- orthorhombic BaTiO3, Mg replacing Ti (MgTi), 1 in every 8 substituted: B3LYP (remark: doubtful) total spin magnetic moment of the cell 2 μB
- trigonal Nb2W2CN3 [P3m1], Bi replacing W (BiW) (site 1 of 4), dopant: Bi, 25%: DFT-r2SCAN near-Fermi-level density of states (DOS, window half-width ≈ 0.4 eV) 0.268 states/eV per atom
- monoclinic ordered Cd0.75Zn0.25Se [Pm]: DFT-r2SCAN a 6.960 Å, lattice parameter b 4.237 Å, c lattice constant 7.385 Å
- CaAs2 [P21/m], (010) surface, 3.8 Å film: HLE17 WF 4.90 eV
- rhombohedral Np2NSb [R-3m], (11-20) face, thickness t = 5.0 Å: DFT-PBEsol magnetic moment 2.10 μB/atom
- Sc2V2GeSi [P4mm], Sb substituting for Ge, 1 in 4: SevenNet-l3i5 (machine-learned potential) energy of substitution 0.24 eV
- In4Al2N5As [Cm], neutral As-on-In antisite (site 3 of 4), 36-atom cell: DFT-r2SCAN mean radial displacement of the defect's first coordination shell (positive outward) 0.127 Å, displacement d_max of the most displaced host atom 0.513 Å
- AlPS4 [C2/m], neutral P interstitial, 48-atom cell: HSE06+D3(BJ) (remark: doubtful: the result may have an error that comes from the set-up or the analysis) max. atomic spin moment ms 0.253 μB
- Pd6Ge2S [P31m]: vdW-DF-cx near-Fermi-level density of states (DOS, window half-width ≈ 0.4 eV) 0.400 states/eV per atom
- wurtzite ZnS [P63mc], Be substituting for Zn, 1 in 18: DFT-HSE06 a 3.810 Å, c lattice constant 6.244 Å, ⟨dNN⟩ (dopant site, 4-fold coordination) 2.158 Å, ΔV_atom/V_atom -1.768 %
- orthorhombic Mg2Pt5Au [Pbam]: r2SCAN+D3(BJ)-ATM+SOC near-Fermi-level density of states (DOS, window half-width ≈ 0.4 eV) 0.721 states/eV per atom
- La3PAs2 [Immm], (100) surface, 8.6 Å film: DFT-r2SCAN electron affinity (EA) 3.07 eV
- cubic ScHfIrCu [F-43m], (110) face, thickness t = 11.4 Å: r2SCAN+D3(BJ) near-Fermi-level density of states (DOS, window half-width ≈ 0.2 eV) 0.644 states/eV per atom
- ZrPdIn2 [Cmcm], (001) surface, 6.9 Å film: HISS WF 4.08 eV
- AuBi, (110) surface slab, approximately 10 Å thick, with Pd on the outermost Au sites: DFT-PBEsol near-Fermi-level density of states (DOS, window half-width ≈ 0.2 eV) 0.666 states/eV per atom
- trigonal Y3Pd2Zn [P-3m1], (10-10) face, thickness t = 12.8 Å: DFT-PBEsol WF 3.27 eV